According to r2SCAN+rVV10, C10H8N2O8 (P2_1/c) has a modulus of elasticity in shear of 9.4 GPa, an E of 24.9 GPa, a transverse contraction ratio of 0.33, a volumetric mass density of 1.84 g/cm³, a bulk modulus of 21.3 GPa and an A^U of 7.3. At the r2SCAN+rVV10 level, VBSe3 (R-3) shows a modulus of elasticity in shear of 25.7 GPa, an E of 65.4 GPa, a transverse contraction ratio of 0.27, a volumetric mass density of 5.29 g/cm³, a bulk modulus of 40.3 GPa and an A^U of 3.4. According to r2SCAN+rVV10, BaInSb (Pnma) has a modulus of elasticity in shear of 18.4 GPa, an E of 46.4 GPa, a transverse contraction ratio of 0.26, a volumetric mass density of 5.73 g/cm³, a bulk modulus of 32.3 GPa and an A^U of 0.31. At the r2SCAN+rVV10 level, C14H12CdN4O5S2 (C2/c) shows a modulus of elasticity in shear of 6.4 GPa, an E of 17.3 GPa, a transverse contraction ratio of 0.34, a volumetric mass density of 1.91 g/cm³, a bulk modulus of 15.6 GPa and an A^U of 4.4. According to DFT-r2SCAN, Hf2MoPd (Fm-3m) has a modulus of elasticity in shear of 77.0 GPa, an E of 201 GPa, a transverse contraction ratio of 0.30, a volumetric mass density of 13 g/cm³, a bulk modulus of 171 GPa and an A^U of 0.06. According to r2SCAN+U+rVV10, ZnMn3O7 (R-3) has a modulus of elasticity in shear of 50.9 GPa, an E of 134 GPa, a transverse contraction ratio of 0.31, a volumetric mass density of 4.91 g/cm³, a bulk modulus of 103 GPa and an A^U of 6.8. At the r2SCAN+rVV10 level, ScP2S6 (R3) shows a modulus of elasticity in shear of 10.4 GPa, an E of 27.0 GPa, a transverse contraction ratio of 0.30, a volumetric mass density of 2.44 g/cm³, a bulk modulus of 20.5 GPa and an A^U of 3.4. According to DFT-r2SCAN, half-Heusler HfPtGe has a modulus of elasticity in shear of 67.9 GPa, an E of 179 GPa, a transverse contraction ratio of 0.32, a volumetric mass density of 12.8 g/cm³, a bulk modulus of 164 GPa and an A^U of 0.41. At the DFT-r2SCAN level, CaInAlF6 (P312) shows a modulus of elasticity in shear of 8.8 GPa, an E of 24.4 GPa, a transverse contraction ratio of 0.39, a volumetric mass density of 3.24 g/cm³, a bulk modulus of 28.9 GPa and an A^U of 2.0. According to DFT-r2SCAN, Ti2Ni2Pd (P4/mbm) has a modulus of elasticity in shear of 74.9 GPa, an E of 197 GPa, a transverse contraction ratio of 0.32, a volumetric mass density of 7.86 g/cm³, a bulk modulus of 180 GPa and an A^U of 0.15. At the DFT-r2SCAN level, LiNd2IrO6 (P2_1/c) shows a modulus of elasticity in shear of 56.3 GPa, an E of 147 GPa, a transverse contraction ratio of 0.30, a volumetric mass density of 8.05 g/cm³, a bulk modulus of 121 GPa and an A^U of 0.71. According to DFT-r2SCAN, BaMg2PtAu (I4mm) has a modulus of elasticity in shear of 22.3 GPa, an E of 59.5 GPa, a transverse contraction ratio of 0.33, a volumetric mass density of 8.03 g/cm³, a bulk modulus of 58.5 GPa and an A^U of 0.08.